Computed values

[B2GP-PLYP-D3(BJ)//ωB97X-D3(BJ)] the gas-phase dissociative ionization e⁻ + Co(CO)3 → Co(CO)2 + CO⁺ + 2 e⁻ (remark: not checked against measurements; the double hybrid and the other functionals disagree; spin-contaminated): thermochemical onset at 0 K = 14.34 eV